Relaxed structures from a DFT study of N2O adsorbed on Mo(110) precovered with 10.7 O per nm²

They can include metastable forms and reference structures, such as a clean host or a free molecule. Learned potentials proposed many of the starting structures, and made any amorphous part.

A slab (Mo64N2O13), relaxed in rev-vdW-DF2 with the first 32 atoms held:
79
Lattice="10.9074 0 0 -3.6358 10.2836 0 0 0 25" pbc="T T F"
Mo 0 0 6
Mo 2.727 0 6
Mo 5.454 0 6
Mo 8.181 0 6
Mo -0.909 2.571 6
Mo 1.818 2.571 6
Mo 4.545 2.571 6
Mo 7.272 2.571 6
Mo -1.818 5.142 6
Mo 0.909 5.142 6
Mo 3.636 5.142 6
Mo 6.363 5.142 6
Mo -2.727 7.713 6
Mo 0 7.713 6
Mo 2.727 7.713 6
Mo 5.454 7.713 6
Mo 0.909 1.285 8.226
Mo 3.636 1.285 8.226
Mo 6.363 1.285 8.226
Mo 9.089 1.285 8.226
Mo 0 3.856 8.226
Mo 2.727 3.856 8.226
Mo 5.454 3.856 8.226
Mo 8.181 3.856 8.226
Mo -0.909 6.427 8.226
Mo 1.818 6.427 8.226
Mo 4.545 6.427 8.226
Mo 7.272 6.427 8.226
Mo -1.818 8.998 8.226
Mo 0.909 8.998 8.226
Mo 3.636 8.998 8.226
Mo 6.363 8.998 8.226
Mo 7.255 2.551 10.412
Mo 5.507 7.721 10.447
Mo 1.825 2.547 10.459
Mo -0.903 2.557 10.451
Mo 4.542 2.58 10.517
Mo -1.813 5.128 10.466
Mo 0.919 5.111 10.506
Mo 3.694 5.116 10.451
Mo 6.391 5.105 10.468
Mo -2.668 7.688 10.481
Mo 0.04 7.691 10.463
Mo 2.772 7.683 10.493
Mo -3.613 10.275 10.459
Mo -0.888 10.263 10.466
Mo 1.826 10.276 10.458
Mo 4.564 10.276 10.47
Mo 6.367 1.218 12.647
Mo 8.168 3.763 12.644
Mo 2.08 6.343 12.62
Mo 0.883 1.213 12.727
Mo 3.649 1.153 12.718
Mo 9.1 1.211 12.661
Mo 2.592 3.664 12.721
Mo -0.048 3.774 12.67
Mo 7.408 6.404 12.696
Mo 4.909 6.568 12.672
Mo -1.682 8.943 12.725
Mo 1.044 8.916 12.707
Mo 3.734 8.992 12.743
Mo 6.52 8.989 12.713
Mo -0.663 6.405 12.8
Mo 5.219 3.991 12.908
O 3.673 5.233 13.634
O 6.648 2.95 13.746
O 2.226 0.28 13.91
O 4.999 0.27 13.884
O 7.718 0.38 13.873
O 10.381 0.353 13.927
O 1.2 2.837 13.924
O 3.924 2.761 13.92
O 2.39 7.92 13.854
O 7.8 8.002 13.886
O -0.298 8.071 13.928
O 5.096 8.108 13.939
N 8.495 5.261 14.01
O -0.199 5.011 14.386
N -1.424 5.745 14.699

A slab (Mo64N2O13), relaxed in rev-vdW-DF2 with the first 32 atoms held:
79
Lattice="10.9074 0 0 -3.6358 10.2836 0 0 0 25" pbc="T T F"
Mo 0 0 6
Mo 2.727 0 6
Mo 5.454 0 6
Mo 8.181 0 6
Mo -0.909 2.571 6
Mo 1.818 2.571 6
Mo 4.545 2.571 6
Mo 7.272 2.571 6
Mo -1.818 5.142 6
Mo 0.909 5.142 6
Mo 3.636 5.142 6
Mo 6.363 5.142 6
Mo -2.727 7.713 6
Mo 0 7.713 6
Mo 2.727 7.713 6
Mo 5.454 7.713 6
Mo 0.909 1.285 8.226
Mo 3.636 1.285 8.226
Mo 6.363 1.285 8.226
Mo 9.089 1.285 8.226
Mo 0 3.856 8.226
Mo 2.727 3.856 8.226
Mo 5.454 3.856 8.226
Mo 8.181 3.856 8.226
Mo -0.909 6.427 8.226
Mo 1.818 6.427 8.226
Mo 4.545 6.427 8.226
Mo 7.272 6.427 8.226
Mo -1.818 8.998 8.226
Mo 0.909 8.998 8.226
Mo 3.636 8.998 8.226
Mo 6.363 8.998 8.226
Mo -1.8 5.115 10.446
Mo -0.894 2.559 10.454
Mo 1.846 2.558 10.475
Mo 4.57 2.551 10.464
Mo 7.278 2.561 10.467
Mo 0.929 5.124 10.463
Mo 3.67 5.12 10.452
Mo 6.422 5.103 10.481
Mo -2.702 7.692 10.468
Mo 0.027 7.684 10.488
Mo 2.75 7.688 10.471
Mo 5.494 7.683 10.499
Mo -3.608 10.266 10.465
Mo -0.892 10.271 10.48
Mo 1.831 10.259 10.473
Mo 4.564 10.268 10.475
Mo 9.125 1.169 12.625
Mo 2.811 3.798 12.642
Mo 0.072 3.884 12.639
Mo -0.784 6.418 12.649
Mo 3.689 1.198 12.719
Mo 6.409 1.211 12.704
Mo 0.911 1.276 12.742
Mo 5.482 3.809 12.738
Mo 7.492 6.334 12.731
Mo 2.015 6.37 12.741
Mo 4.683 6.38 12.653
Mo 3.735 8.928 12.724
Mo 6.481 8.931 12.72
Mo -1.72 8.966 12.72
Mo 1.033 8.954 12.731
Mo 8.298 3.784 12.804
O 1.343 2.946 13.843
O 0.541 5.483 13.845
O 2.254 0.321 13.9
O 4.998 0.29 13.918
O 7.753 0.308 13.877
O 10.412 0.336 13.889
O 6.808 2.845 13.886
O 4.058 2.91 13.884
O 6.004 5.448 13.853
O -0.391 8.003 13.87
O 2.357 7.978 13.917
O 5.065 7.966 13.869
O 7.795 7.968 13.893
N 9.129 3.696 14.775
N 9.435 3.66 15.847

A slab (Mo64N2O13), relaxed in rev-vdW-DF2 with the first 32 atoms held:
79
Lattice="10.9074 0 0 -3.6358 10.2836 0 0 0 25" pbc="T T F"
Mo 0 0 6
Mo 2.727 0 6
Mo 5.454 0 6
Mo 8.181 0 6
Mo -0.909 2.571 6
Mo 1.818 2.571 6
Mo 4.545 2.571 6
Mo 7.272 2.571 6
Mo -1.818 5.142 6
Mo 0.909 5.142 6
Mo 3.636 5.142 6
Mo 6.363 5.142 6
Mo -2.727 7.713 6
Mo 0 7.713 6
Mo 2.727 7.713 6
Mo 5.454 7.713 6
Mo 0.909 1.285 8.226
Mo 3.636 1.285 8.226
Mo 6.363 1.285 8.226
Mo 9.089 1.285 8.226
Mo 0 3.856 8.226
Mo 2.727 3.856 8.226
Mo 5.454 3.856 8.226
Mo 8.181 3.856 8.226
Mo -0.909 6.427 8.226
Mo 1.818 6.427 8.226
Mo 4.545 6.427 8.226
Mo 7.272 6.427 8.226
Mo -1.818 8.998 8.226
Mo 0.909 8.998 8.226
Mo 3.636 8.998 8.226
Mo 6.363 8.998 8.226
Mo 9.967 2.559 10.447
Mo 0.973 5.106 10.449
Mo 6.4 5.148 10.417
Mo 2.799 7.712 10.449
Mo -0.903 10.274 10.448
Mo 4.549 10.275 10.449
Mo 0.009 0.003 10.475
Mo 1.788 2.578 10.504
Mo 4.515 2.584 10.475
Mo 7.237 2.575 10.475
Mo -1.768 5.091 10.495
Mo 3.699 5.11 10.497
Mo -2.647 7.711 10.462
Mo 0.071 7.683 10.479
Mo 5.532 7.72 10.454
Mo 1.828 10.278 10.475
Mo 7.893 3.862 12.65
Mo -0.566 6.321 12.637
Mo 2.257 6.469 12.632
Mo 0.845 1.185 12.687
Mo 3.554 1.162 12.666
Mo 6.287 1.196 12.657
Mo 8.992 1.196 12.703
Mo 4.981 6.439 12.682
Mo 7.634 6.497 12.665
Mo -1.651 8.933 12.726
Mo 1.032 8.919 12.738
Mo 3.791 8.935 12.716
Mo 6.511 8.963 12.729
Mo -0.253 3.648 12.818
Mo 5.192 3.765 12.796
Mo 2.414 3.854 12.871
O 0.966 5.109 13.642
O 6.459 5.09 13.692
O 3.618 5.345 13.746
O 3.78 2.798 13.845
O 2.151 0.318 13.915
O 4.928 0.312 13.869
O 7.575 0.303 13.893
O 10.371 0.323 13.908
O -0.34 7.905 13.87
O 2.396 8.028 13.918
O 5.127 8.034 13.918
O 7.863 8.007 13.932
N 9.046 2.809 14.019
N -0.752 3.181 14.759
O -0.719 3.365 15.949

A slab (Mo64N2O13), relaxed in rev-vdW-DF2 with the first 32 atoms held:
79
Lattice="10.9074 0 0 -3.6358 10.2836 0 0 0 25" pbc="T T F"
Mo 0 0 6
Mo 2.727 0 6
Mo 5.454 0 6
Mo 8.181 0 6
Mo -0.909 2.571 6
Mo 1.818 2.571 6
Mo 4.545 2.571 6
Mo 7.272 2.571 6
Mo -1.818 5.142 6
Mo 0.909 5.142 6
Mo 3.636 5.142 6
Mo 6.363 5.142 6
Mo -2.727 7.713 6
Mo 0 7.713 6
Mo 2.727 7.713 6
Mo 5.454 7.713 6
Mo 0.909 1.285 8.226
Mo 3.636 1.285 8.226
Mo 6.363 1.285 8.226
Mo 9.089 1.285 8.226
Mo 0 3.856 8.226
Mo 2.727 3.856 8.226
Mo 5.454 3.856 8.226
Mo 8.181 3.856 8.226
Mo -0.909 6.427 8.226
Mo 1.818 6.427 8.226
Mo 4.545 6.427 8.226
Mo 7.272 6.427 8.226
Mo -1.818 8.998 8.226
Mo 0.909 8.998 8.226
Mo 3.636 8.998 8.226
Mo 6.363 8.998 8.226
Mo 4.596 2.573 10.42
Mo 6.427 5.154 10.431
Mo -2.702 7.698 10.442
Mo 2.729 7.709 10.436
Mo 7.268 10.25 10.441
Mo 4.52 10.275 10.438
Mo 2.709 0.01 10.478
Mo 5.422 0.021 10.506
Mo 1.884 2.536 10.491
Mo 7.3 2.561 10.525
Mo 9.992 2.581 10.542
Mo -1.763 5.15 10.461
Mo 0.971 5.125 10.478
Mo 3.719 5.138 10.451
Mo 0.03 7.717 10.475
Mo 5.472 7.708 10.469
Mo 8.78 0.937 12.686
Mo 0.686 1.139 12.731
N -0.85 2.45 12.716
Mo 0.481 3.93 12.7
Mo 3.168 3.857 12.654
Mo 5.87 3.941 12.665
Mo -0.773 6.332 12.719
Mo 7.442 6.349 12.717
Mo 2.023 6.39 12.713
Mo 4.701 6.375 12.73
Mo -1.887 8.848 12.676
Mo 3.569 8.832 12.67
Mo 0.845 8.914 12.662
Mo 6.31 8.884 12.671
Mo 3.35 1.198 12.822
Mo 6.002 1.277 12.763
Mo 8.501 3.787 13
O 4.658 2.516 13.691
O 1.848 2.664 13.709
O 7.325 0.278 13.841
O 1.97 0.168 13.883
O 3.329 5.436 13.913
O 0.637 5.468 13.918
O 6.029 5.484 13.944
O -0.501 8.011 13.865
O 2.144 8.046 13.905
O 4.939 8.033 13.903
O 7.622 8.026 13.903
O 8.783 5.527 13.985
N 7.657 3.061 14.512
O 7.242 2.724 15.569

A slab (Mo64N2O13), relaxed in rev-vdW-DF2 with the first 32 atoms held:
79
Lattice="10.9074 0 0 -3.6358 10.2836 0 0 0 25" pbc="T T F"
Mo 0 0 6
Mo 2.727 0 6
Mo 5.454 0 6
Mo 8.181 0 6
Mo -0.909 2.571 6
Mo 1.818 2.571 6
Mo 4.545 2.571 6
Mo 7.272 2.571 6
Mo -1.818 5.142 6
Mo 0.909 5.142 6
Mo 3.636 5.142 6
Mo 6.363 5.142 6
Mo -2.727 7.713 6
Mo 0 7.713 6
Mo 2.727 7.713 6
Mo 5.454 7.713 6
Mo 0.909 1.285 8.226
Mo 3.636 1.285 8.226
Mo 6.363 1.285 8.226
Mo 9.089 1.285 8.226
Mo 0 3.856 8.226
Mo 2.727 3.856 8.226
Mo 5.454 3.856 8.226
Mo 8.181 3.856 8.226
Mo -0.909 6.427 8.226
Mo 1.818 6.427 8.226
Mo 4.545 6.427 8.226
Mo 7.272 6.427 8.226
Mo -1.818 8.998 8.226
Mo 0.909 8.998 8.226
Mo 3.636 8.998 8.226
Mo 6.363 8.998 8.226
Mo 1.807 2.604 10.437
Mo 7.215 2.567 10.443
Mo -0.019 7.724 10.44
Mo 2.738 7.725 10.431
Mo 7.244 10.27 10.435
Mo 2.674 0.03 10.475
Mo 8.168 0 10.477
Mo 4.502 2.601 10.485
Mo 9.986 2.566 10.519
Mo 6.365 5.145 10.486
Mo -1.811 5.163 10.511
Mo 0.917 5.159 10.455
Mo 3.637 5.165 10.472
Mo 5.451 7.709 10.476
Mo 8.147 7.728 10.453
Mo 1.771 10.281 10.473
Mo 0.731 1.393 12.602
N 9.936 2.586 12.633
Mo -0.929 6.56 12.598
Mo 6.189 1.297 12.66
Mo 3.411 1.367 12.741
Mo 2.744 3.965 12.726
Mo 4.495 6.481 12.724
Mo 7.274 6.466 12.729
Mo 1.807 6.6 12.691
Mo 3.492 8.972 12.705
Mo 6.273 8.97 12.732
Mo -1.888 9.081 12.716
Mo 0.82 9.115 12.65
Mo 8.717 1.068 12.763
Mo 8.228 3.837 12.761
Mo 5.489 3.877 12.76
Mo 0.13 4.219 12.867
O -3.266 10.067 13.821
O 4.949 2.246 13.87
O 2.049 2.401 13.851
O 4.077 4.831 13.901
O 6.889 4.787 13.873
O -2.179 7.4 13.892
O 5.931 7.361 13.912
O -0.467 9.979 13.903
O 2.201 9.963 13.869
O 0.487 5.859 13.978
O 3.147 7.386 13.951
O 4.887 9.855 13.967
N -1.498 4.255 14.373
O -1.575 4.689 15.482

A slab (Mo64N2O13), relaxed in rev-vdW-DF2 with the first 32 atoms held:
79
Lattice="10.9074 0 0 -3.6358 10.2836 0 0 0 25" pbc="T T F"
Mo 0 0 6
Mo 2.727 0 6
Mo 5.454 0 6
Mo 8.181 0 6
Mo -0.909 2.571 6
Mo 1.818 2.571 6
Mo 4.545 2.571 6
Mo 7.272 2.571 6
Mo -1.818 5.142 6
Mo 0.909 5.142 6
Mo 3.636 5.142 6
Mo 6.363 5.142 6
Mo -2.727 7.713 6
Mo 0 7.713 6
Mo 2.727 7.713 6
Mo 5.454 7.713 6
Mo 0.909 1.285 8.226
Mo 3.636 1.285 8.226
Mo 6.363 1.285 8.226
Mo 9.089 1.285 8.226
Mo 0 3.856 8.226
Mo 2.727 3.856 8.226
Mo 5.454 3.856 8.226
Mo 8.181 3.856 8.226
Mo -0.909 6.427 8.226
Mo 1.818 6.427 8.226
Mo 4.545 6.427 8.226
Mo 7.272 6.427 8.226
Mo -1.818 8.998 8.226
Mo 0.909 8.998 8.226
Mo 3.636 8.998 8.226
Mo 6.363 8.998 8.226
Mo 2.724 0 10.43
Mo 1.843 2.523 10.435
Mo 5.459 0.007 10.458
Mo -0.863 2.543 10.485
Mo 4.53 2.574 10.472
Mo 7.268 2.563 10.483
Mo -1.762 5.118 10.496
Mo 0.972 5.109 10.467
Mo 3.67 5.132 10.476
Mo 6.384 5.139 10.471
Mo -2.705 7.694 10.479
Mo 0.02 7.709 10.485
Mo 2.746 7.7 10.489
Mo 5.456 7.716 10.469
Mo 4.557 10.267 10.463
Mo 7.259 10.266 10.459
Mo 6.348 1.268 12.589
Mo 8.323 3.85 12.649
Mo -1.819 8.902 12.643
Mo 0.895 1 12.7
Mo 3.581 1.275 12.653
Mo 9.062 1.255 12.736
Mo 0.235 3.737 12.656
Mo 2.877 4.009 12.72
Mo 1.911 6.416 12.675
Mo 7.387 6.394 12.724
Mo 4.702 6.452 12.713
Mo 6.366 8.904 12.717
Mo 0.851 8.988 12.666
Mo 5.67 3.893 12.808
Mo -0.726 6.281 12.755
Mo 3.598 9.019 12.759
O 1.957 2.469 13.666
O 4.984 2.278 13.793
O 9.671 2.927 13.815
O -0.486 7.978 13.846
O 10.395 0.281 13.909
O 7.594 0.424 13.903
O 8.738 5.42 13.886
O 3.234 5.537 13.914
O 5.999 5.471 13.945
O 2.155 8.05 13.855
O 7.747 8.031 13.892
O 4.929 8.081 13.942
O 3.326 9.186 16.567
N 4.483 9.447 16.664
N 5.586 9.698 16.756

A slab (Mo64N2O13), relaxed in rev-vdW-DF2 with the first 32 atoms held:
79
Lattice="10.9074 0 0 -3.6358 10.2836 0 0 0 25" pbc="T T F"
Mo 0 0 6
Mo 2.727 0 6
Mo 5.454 0 6
Mo 8.181 0 6
Mo -0.909 2.571 6
Mo 1.818 2.571 6
Mo 4.545 2.571 6
Mo 7.272 2.571 6
Mo -1.818 5.142 6
Mo 0.909 5.142 6
Mo 3.636 5.142 6
Mo 6.363 5.142 6
Mo -2.727 7.713 6
Mo 0 7.713 6
Mo 2.727 7.713 6
Mo 5.454 7.713 6
Mo 0.909 1.285 8.226
Mo 3.636 1.285 8.226
Mo 6.363 1.285 8.226
Mo 9.089 1.285 8.226
Mo 0 3.856 8.226
Mo 2.727 3.856 8.226
Mo 5.454 3.856 8.226
Mo 8.181 3.856 8.226
Mo -0.909 6.427 8.226
Mo 1.818 6.427 8.226
Mo 4.545 6.427 8.226
Mo 7.272 6.427 8.226
Mo -1.818 8.998 8.226
Mo 0.909 8.998 8.226
Mo 3.636 8.998 8.226
Mo 6.363 8.998 8.226
Mo 0.931 5.149 10.416
Mo 4.53 10.247 10.421
Mo 7.318 2.539 10.503
Mo -0.898 2.564 10.461
Mo 1.834 2.56 10.458
Mo 4.567 2.553 10.477
Mo -1.769 5.103 10.501
Mo 3.657 5.124 10.469
Mo 6.407 5.098 10.49
Mo -2.684 7.678 10.474
Mo 0.004 7.717 10.469
Mo 2.731 7.698 10.472
Mo 5.475 7.683 10.47
Mo -3.611 10.27 10.465
Mo -0.889 10.271 10.461
Mo 1.816 10.279 10.479
Mo 1.925 6.454 12.636
Mo 6.396 8.842 12.635
Mo 9.09 1.007 12.664
Mo 6.415 1.199 12.729
Mo 0.937 1.254 12.651
Mo 3.643 1.319 12.749
Mo 5.595 3.795 12.729
Mo 0.223 3.928 12.673
Mo 2.844 3.925 12.666
Mo 7.387 6.291 12.711
Mo -0.757 6.401 12.735
Mo 4.666 6.373 12.725
Mo 3.687 8.916 12.715
Mo -1.807 8.971 12.724
Mo 0.964 8.984 12.718
Mo 8.347 3.76 12.873
N -0.503 2.037 13.839
O 7.735 0.264 13.934
O 2.195 0.358 13.864
O 4.967 0.35 13.901
O 6.895 2.847 13.922
O 4.085 2.958 13.884
O 5.971 5.441 13.914
O 3.193 5.51 13.871
O 8.751 5.458 13.902
O -0.446 8.019 13.887
O 2.263 8.015 13.896
O 5.029 8.013 13.896
O 7.699 7.995 13.856
N -0.976 3.193 14.31
O 0.071 4.063 14.68

A slab (Mo64N2O13), relaxed in rev-vdW-DF2 with the first 32 atoms held:
79
Lattice="10.9074 0 0 -3.6358 10.2836 0 0 0 25" pbc="T T F"
Mo 0 0 6
Mo 2.727 0 6
Mo 5.454 0 6
Mo 8.181 0 6
Mo -0.909 2.571 6
Mo 1.818 2.571 6
Mo 4.545 2.571 6
Mo 7.272 2.571 6
Mo -1.818 5.142 6
Mo 0.909 5.142 6
Mo 3.636 5.142 6
Mo 6.363 5.142 6
Mo -2.727 7.713 6
Mo 0 7.713 6
Mo 2.727 7.713 6
Mo 5.454 7.713 6
Mo 0.909 1.285 8.226
Mo 3.636 1.285 8.226
Mo 6.363 1.285 8.226
Mo 9.089 1.285 8.226
Mo 0 3.856 8.226
Mo 2.727 3.856 8.226
Mo 5.454 3.856 8.226
Mo 8.181 3.856 8.226
Mo -0.909 6.427 8.226
Mo 1.818 6.427 8.226
Mo 4.545 6.427 8.226
Mo 7.272 6.427 8.226
Mo -1.818 8.998 8.226
Mo 0.909 8.998 8.226
Mo 3.636 8.998 8.226
Mo 6.363 8.998 8.226
Mo 2.729 -0.001 10.435
Mo 1.852 2.518 10.442
Mo 5.454 0.011 10.467
Mo -0.863 2.541 10.488
Mo 4.53 2.574 10.469
Mo 7.27 2.564 10.483
Mo -1.758 5.119 10.493
Mo 0.974 5.104 10.47
Mo 3.674 5.13 10.477
Mo 6.387 5.144 10.467
Mo -2.705 7.696 10.476
Mo 0.022 7.705 10.486
Mo 2.744 7.7 10.492
Mo 5.454 7.718 10.47
Mo 4.553 10.271 10.467
Mo 7.256 10.262 10.454
Mo 6.329 1.276 12.594
Mo 8.333 3.859 12.647
Mo -1.824 8.887 12.641
Mo 0.884 0.988 12.678
Mo 3.541 1.238 12.707
Mo 9.049 1.26 12.744
Mo 0.242 3.725 12.662
Mo 2.891 3.994 12.721
Mo 1.92 6.408 12.679
Mo 7.395 6.402 12.722
Mo 4.703 6.46 12.717
Mo 6.365 8.912 12.724
Mo 0.847 8.979 12.667
Mo 5.692 3.923 12.79
Mo -0.719 6.275 12.753
Mo 3.596 9.017 12.758
O 1.887 2.507 13.671
O 4.969 2.333 13.761
O 9.666 2.929 13.821
O 10.386 0.29 13.919
O 7.572 0.425 13.902
O 8.741 5.428 13.89
O 3.24 5.529 13.916
O 6.005 5.488 13.948
O -0.49 7.974 13.856
O 7.742 8.036 13.904
O 2.153 8.051 13.866
O 4.929 8.087 13.944
N 3.566 0.327 15.467
N -0.099 10.004 16.43
O -0.125 9.374 17.429

A slab (Mo64N2O13), relaxed in rev-vdW-DF2 with the first 32 atoms held:
79
Lattice="10.9074 0 0 -3.6358 10.2836 0 0 0 25" pbc="T T F"
Mo 0 0 6
Mo 2.727 0 6
Mo 5.454 0 6
Mo 8.181 0 6
Mo -0.909 2.571 6
Mo 1.818 2.571 6
Mo 4.545 2.571 6
Mo 7.272 2.571 6
Mo -1.818 5.142 6
Mo 0.909 5.142 6
Mo 3.636 5.142 6
Mo 6.363 5.142 6
Mo -2.727 7.713 6
Mo 0 7.713 6
Mo 2.727 7.713 6
Mo 5.454 7.713 6
Mo 0.909 1.285 8.226
Mo 3.636 1.285 8.226
Mo 6.363 1.285 8.226
Mo 9.089 1.285 8.226
Mo 0 3.856 8.226
Mo 2.727 3.856 8.226
Mo 5.454 3.856 8.226
Mo 8.181 3.856 8.226
Mo -0.909 6.427 8.226
Mo 1.818 6.427 8.226
Mo 4.545 6.427 8.226
Mo 7.272 6.427 8.226
Mo -1.818 8.998 8.226
Mo 0.909 8.998 8.226
Mo 3.636 8.998 8.226
Mo 6.363 8.998 8.226
Mo 1.842 2.523 10.435
Mo -0.911 10.282 10.429
Mo 5.457 0.006 10.459
Mo -0.862 2.544 10.487
Mo 4.528 2.572 10.474
Mo 7.267 2.563 10.485
Mo -1.762 5.118 10.497
Mo 0.973 5.11 10.47
Mo 3.67 5.132 10.478
Mo 6.384 5.14 10.47
Mo -2.705 7.695 10.479
Mo 0.021 7.708 10.486
Mo 2.747 7.7 10.49
Mo 5.456 7.716 10.47
Mo 4.557 10.268 10.464
Mo 7.257 10.266 10.458
Mo 6.346 1.269 12.591
Mo -1.819 8.9 12.643
Mo 0.896 0.998 12.692
Mo 3.577 1.275 12.655
Mo 9.058 1.256 12.743
Mo 0.236 3.732 12.658
Mo 8.325 3.849 12.652
Mo 2.878 4.015 12.725
Mo 1.912 6.421 12.68
Mo 7.387 6.394 12.724
Mo 4.702 6.454 12.716
Mo 6.367 8.908 12.719
Mo 0.852 8.989 12.67
Mo 5.665 3.893 12.806
Mo -0.724 6.282 12.758
Mo 3.6 9.021 12.758
O 1.941 2.484 13.666
O 4.979 2.278 13.793
O 9.67 2.927 13.818
O -0.485 7.981 13.848
O 10.394 0.284 13.913
O 7.589 0.424 13.905
O 8.741 5.422 13.886
O 3.233 5.544 13.923
O 6 5.468 13.944
O 7.747 8.029 13.893
O 2.159 8.058 13.866
O 4.93 8.082 13.941
N 4.226 6.713 17.149
N 3.108 6.906 17.109
O 1.936 7.108 17.069

A slab (Mo64O12), relaxed in rev-vdW-DF2 with the first 32 atoms held:
76
Lattice="10.9074 0 0 -3.6358 10.2836 0 0 0 25" pbc="T T F"
Mo 0 0 6
Mo 2.727 0 6
Mo 5.454 0 6
Mo 8.181 0 6
Mo -0.909 2.571 6
Mo 1.818 2.571 6
Mo 4.545 2.571 6
Mo 7.272 2.571 6
Mo -1.818 5.142 6
Mo 0.909 5.142 6
Mo 3.636 5.142 6
Mo 6.363 5.142 6
Mo -2.727 7.713 6
Mo 0 7.713 6
Mo 2.727 7.713 6
Mo 5.454 7.713 6
Mo 0.909 1.285 8.226
Mo 3.636 1.285 8.226
Mo 6.363 1.285 8.226
Mo 9.089 1.285 8.226
Mo 0 3.856 8.226
Mo 2.727 3.856 8.226
Mo 5.454 3.856 8.226
Mo 8.181 3.856 8.226
Mo -0.909 6.427 8.226
Mo 1.818 6.427 8.226
Mo 4.545 6.427 8.226
Mo 7.272 6.427 8.226
Mo -1.818 8.998 8.226
Mo 0.909 8.998 8.226
Mo 3.636 8.998 8.226
Mo 6.363 8.998 8.226
Mo 1.847 2.536 10.429
Mo -0.906 2.579 10.446
Mo 0.91 5.134 10.448
Mo -3.607 10.274 10.449
Mo 5.457 -0.001 10.477
Mo 4.559 2.551 10.479
Mo 7.29 2.564 10.484
Mo -1.79 5.13 10.47
Mo 3.649 5.12 10.481
Mo 6.4 5.104 10.488
Mo -2.678 7.688 10.473
Mo -0.001 7.716 10.471
Mo 2.743 7.708 10.481
Mo 5.487 7.692 10.495
Mo -0.882 10.268 10.458
Mo 4.564 10.278 10.464
Mo 9.145 1.125 12.628
Mo 0.892 1.283 12.573
Mo 0.098 3.79 12.555
Mo 1.895 6.465 12.64
Mo 6.415 8.876 12.649
Mo 6.408 1.186 12.721
Mo 5.55 3.783 12.719
Mo 2.762 3.918 12.67
Mo 7.384 6.28 12.705
Mo 4.677 6.362 12.734
Mo 3.695 8.934 12.741
Mo -1.802 8.994 12.724
Mo 0.976 9.024 12.719
Mo 3.627 1.331 12.75
Mo 8.276 3.711 12.803
Mo -0.72 6.428 12.793
O -1.224 4.75 13.82
O 7.735 7.941 13.843
O 7.808 0.298 13.889
O 2.126 0.41 13.853
O 4.959 0.379 13.922
O 6.905 2.836 13.908
O 4.039 2.983 13.886
O 5.999 5.42 13.91
O 3.172 5.532 13.859
O -0.448 8.036 13.902
O 2.267 8.036 13.897
O 5.051 8.02 13.896
